Task: estimate the PBE0-D3(BJ) on r2SCAN+rVV10 geometries result for the reaction Hf-N + HCl → Hf-Cl + H-N of one molecule with one Hf-N bond in Hf2Si2O5N2 in the amorphous state (attack on Hf bonded to 3 O and 2 N, at one 2.12 Å bond chosen for a low-energy TS, the leaving N linked to 1 Si and 2 Hf with angles of 99° and 135° to that bond) (remark: barely checked against measurements; a learned potential made the glass; probably about 0.2 eV too low, to judge by coupled cluster on molecules; the search is unsure in glasses with a metal; the attacked bond doesn't fully break).
Answer: transition-state energy (relative to the free gas and the empty glass) 0.74 eV and activation barrier (from the molecule's lowest state beside the bond) 0.47 eV

Q: What does r2SCAN+rVV10 on r2SCAN geometries give for an added Ti atom in a-Al2O3 (q = +1 e, Fermi level in mid-gap, arithmetic mean over the global-minimum sites of the cells) (remark: not checked against measurements; a learned potential made the glass; charge or spin leaves the guest in some cells)?
A: The solution energy (against bulk Ti) is 0.10 eV and the solution energy (against a free Ti atom) is -4.78 eV.

Q: What does r2SCAN+rVV10 give for RuCp2 adsorbed on hydroxylated α-Al2O3(1-102), with 4.1 terminal OH and 4.1 bridging OH per nm² (molecularly adsorbed at 0.82 per nm²) (remark: not checked against measurements)?
A: The adsorption energy (negative if bound) is -0.81 eV.

Task: estimate the r2SCAN+rVV10 result for an adsorbed antimony cluster of 4 atoms on clean ZrN(100) (lowest in energy among the flat-lying isomers).
Answer: shortest Sb-Sb distance within the cluster 2.84 Å, shortest distance to a surface Zr atom 3.12 Å, net Bader charge on the cluster -1.71 e, net Hirshfeld spin moment on the cluster 0.0 μB and adhesion energy against the free cluster frozen in this shape (positive if bound) 6.48 eV

Task: estimate the r²SCAN result for Li diffusion within the Σ5 symmetric tilt grain boundary with (310) boundary plane and [001] tilt axis in fcc Rh (remark: this method missed its lab check; may depend on the cell's width).
Answer: migration barrier of the Li interstitial or interstitialcy (along [001]) 1.57 eV and migration barrier of the Li interstitial or interstitialcy (along [1-30]) 1.16 eV

Q: What does PBEsol on HSE06 geometries give for an Au–Na defect pair (Au_{Si}–Na_{i}) in silicon (charge state -1, total spin 1/2, approximate point group C1)?
A: The net spin on all the Au atoms is 0.15 electrons, the net spin on all the Na atoms is 0.01 electrons and the net spin on all the Si atoms is 0.83 electrons.

Q: What does r2SCAN+rVV10 on rev-vdW-DF2 geometries give for single V atom on unsupported 1H-phase TaS2 monolayer with one substitutional O at an upper-face S site (remark: not checked against measurements; noisy, as this method makes the sheet falsely magnetic)?
A: The barrier to pass through the sheet from where it lands (from above) is 2.95 eV and the barrier to pass through the sheet from where it lands (from below) is 2.69 eV.

Q: What does RPBE on r2SCAN geometries give for Re replacing Mo (Re_{Mo}) in molybdenum monocarbide (#187) (element-rich limits at μi = μi(pure element) or where a vacancy formation energy reaches zero, other compounds neglected) (remark: not checked against measurements)?
A: The solution energy (Mo-rich, Re from bulk Re) is 0.04 eV and the solution energy (C-rich, Re from bulk Re) is -0.33 eV.

Task: estimate the rev-vdW-DF2 result for substitutional point defect Nb_N in an unsupported h-BN monolayer.
Answer: most stable charge with Fermi level in mid gap 0.00 e

Task: estimate the RPBE ΔSCF on r2SCAN+rVV10 geometries result for a surface Cu atom (bonded to 8 Cu, and to Cl and Zr of the adsorbate; 0.1 Å above the adsorbate-free surface's top heavy atom; one of 4 alike) beside intact adsorbed ZrCl4 on bare Cu(100) (coverage 0.99 per nm²) (remark: its lab check passed, but had no case like this).
Answer: core-level Cu 2p3/2 binding energy (from the Fermi level, calibrated to one measured line) 932.51 eV and core-level Cu 2p3/2 binding-energy shift (relative to the substrate's own line) -0.30 eV

Task: estimate the DD-r2SCAN result for a Si–C defect pair (Si_{C}–C_{i}) in cubic diamond (carbon) (lowest-energy configuration for each charge state).
Answer: transition level above valence band (+1/0) 0.92 eV, pressure coefficient of the transition level's height above the valence band (+1/0) 1 meV/GPa and pressure coefficient of the transition level's depth below the conduction band (+1/0) 5 meV/GPa

Task: estimate the r²SCAN result for the H-N interstitial pair in ruthenium metal (#194) (pair at 5.06 Å in a cell of 96 lattice sites, no bridging host atoms, 6 Ru in the first shell of H, 6 in that of N) (remark: not checked against measurements).
Answer: binding energy (positive if they attract) -0.014 eV

Task: estimate the r2SCAN on HSE06 geometries result for Br on O's site in bixbyite In2O3 (Ia-3) (charge +2, spin 1/2, about C1 symmetry, nucleus: O with 4 In at 2.27 to 2.54 Å and 1 Br at 2.36 Å, with the most spin).
Answer: quadrupole coupling eQVzz/h of ¹⁷O -9.11 MHz and net spin on the atom (in its Voronoi cell) 0.565 electrons

Q: What does r2SCAN+rVV10 give for the reaction O-H* + Pd(acac)2 → O-Pd(acac)* + Hacac (first ligand exchange) on (101) face of α-cristobalite (SiO2) bearing 4.9 single silanols (≡Si–OH) per square nanometre (1.63 nm² supercell) (remark: this method missed its lab check on barriers; the path ends above the lowest product, and the step's own rise may be far lower)?
A: The overall barrier (largest rise from any state to a later one, desorption included) is 2.65 eV.

Q: What does DD-RSH-CAM give for Mo in an interstitial position (Mo_{i}) in Bi3SbTe6 (#166) (ordered alloy) (remark: a lower state may be missing; spin-orbit coupling matters here, and is left out; less sure for a partly filled d or f shell; this method missed its lab check)?
A: The transition level above valence band (+3/+2) is 0.40 eV, the transition level below conduction band (+3/+2) is 0.17 eV, the transition level above valence band (+2/0) is 0.54 eV and the transition level below conduction band (+2/0) is 0.02 eV.

Q: What does r²SCAN give for P-4m2 GaAlAs2 with 6.8×10²⁰ Zn atoms/cm³ occupying 6.25% of the Ga positions (atomically ordered alloy, neutral dopants on a regular lattice, r2SCAN cell of the dopant-free crystal, SOC off) (remark: not checked against measurements)?
A: The energy of the conduction valley at Γ relative to the band edge (undoped host) is 0.074 eV, the change on doping in the energy of the conduction valley at Γ relative to the band edge is 0.011 eV, the energy of the conduction valley at 0.94 of the way from Γ to M relative to the band edge (undoped host) is 0.304 eV and the change on doping in the energy of the conduction valley at 0.94 of the way from Γ to M relative to the band edge is -0.009 eV.

Task: estimate the DD-PBE0 on HSE06 geometries result for Ir on Hf's site in monoclinic HfO2 (P21/c) (charge -2, spin 1/2, about C1 symmetry, nucleus: Hf with 7 O at 2.04 to 2.30 Å, 3.59 Å from the atom with the most spin) (remark: hardly checked against measurements for such a metal; this charge is never the stable one; the isotropic part lacks core polarization).
Answer: isotropic ¹⁷⁷Hf hyperfine coupling a 19.0 MHz and axial ¹⁷⁷Hf hyperfine coupling b (A∥ = a + 2b) 1.31 MHz

Task: estimate the HSE06 ΔSCF on r2SCAN+rVV10 geometries result for an N atom (in C6H14N; bonded to 2 C, and to Ge of the surface) of the adsorbed product of the step SiH3(NiPr2) → SiH3* + NiPr2* on clean Ge(100)-p(2×2) with buckled dimers (at a coverage of 0.78/nm²) (remark: its lab check passed, but had no case like this; the product may have lower forms).
Answer: core-level N 1s binding energy (from the vacuum level of the adsorbate-free surface, calibrated to one measured line) 402.30 eV

Q: What does PBEsol ΔSCF on HSE06 geometries give for an O atom (bonded to 2 Si at 1.62 to 1.65 Å with an angle of 137°; 2.3 Å from the defect's centre; 1.9 Å into the amorphous SiO2 from the interface) at a Si dangling bond (backed by three O) with added Br (charge 0; 2.9 Å into the amorphous SiO2 from the interface) in a stack of Si(001)–SiO2 interface (remark: atoms' shifts narrowly missed their lab check; one small model of the interface)?
A: The core-level O 1s binding-energy shift (relative to the same atom without the defect) is 0.28 eV, the initial-state part of the O 1s shift (relative to the same atom without the defect) is 0.32 eV and the final-state (screening) part of the O 1s shift (relative to the same atom without the defect) is -0.04 eV.

Task: estimate the LAK on r2SCAN geometries result for an O atom (bonded to 4 Zn; 2.82 Å from the defect) at an O vacancy with one H 2.9 Å away (charge -1; as H on metal; the missing O was bonded to 4 Zn; the metals nearest to the vacant site are Zn at 1.1 Å, Zn at 1.6 Å, Zn at 2.2 Å, Zn at 3.2 Å and Zn at 3.3 Å) in amorphous oxide with a metal composition of In:Ga:Zn = 1:1:4 (remark: such values missed their lab check; a learned potential made the glass; metals trap two of the electrons, and in HSE06 such forms are almost never as stable as charge +1; includes a lasting rearrangement of the glass; the sign means little, as η is near 1).
Answer: quadrupole coupling C_Q of ¹⁷O 0.81 MHz

Q: What does r2SCAN ΔSCF on r2SCAN+rVV10 geometries give for an N atom (in NH2; bonded to 2 H, and to 2 Co of the surface) of the adsorbed product of the step NH3 → NH2* + H* (NH3 dissociates at a bond to H) on bare (0001)-oriented cobalt surface (at a coverage of 1.19/nm²) (remark: the product may have lower forms)?
A: The core-level N 1s binding energy (from the Fermi level, calibrated to one measured line) is 397.60 eV.

Q: What does r2SCAN+rVV10//rev-vdW-DF2 give for ZrCl4(g) + 6 Al(CH3)3(g) → ZrAl2(s) + 4 Al(CH3)2Cl(g) + 10 CH3(g) (remark: this method missed its lab check, putting depositions too far uphill)?
A: The electronic reaction energy is 15.24 eV, the reaction free energy with each gas at 1 bar (200 °C) is 9.98 eV, the reaction free energy with each gas at 1 bar (300 °C) is 9.05 eV and the reaction free energy with each gas at 1 bar (400 °C) is 8.13 eV.

Task: estimate the r²SCAN result for Ti solute at the Σ9 (114)[1-10] STGB in fcc Ir (sitting substitutionally on Ir positions, solute excess counted as 0.8 solute atoms per nm²) (remark: a lower structure may exist).
Answer: shortest Ti-Ir distance 2.67 Å, Bader charge of the Ti solute 1.65 e and expansion normal to the boundary, relative to the clean one 0.00 Å

Task: estimate the r²SCAN result for an O atom (bonded to 1 In, 2 Ga and 1 Zn; 3.42 Å from the defect) at an O vacancy holding two H (charge +2; as one H on metal and a hydroxyl; the missing O was bonded to 3 In and 1 Zn; nearest metals In at 2.2 Å, In at 2.4 Å, Zn at 2.5 Å, In at 3.1 Å and In at 3.2 Å) in amorphous oxide with a metal composition of In:Ga:Zn = 1:3:6 (remark: not checked against measurements; a learned potential made the glass; without the cell's charged background, about 0.2 eV higher per unit of positive charge; with the core hole its sign may differ).
Answer: initial-state O 1s binding-energy shift (relative to its element's mean in the defect-free film) 0.61 eV and initial-state O 1s binding-energy shift (relative to the same atom without the defect) -0.03 eV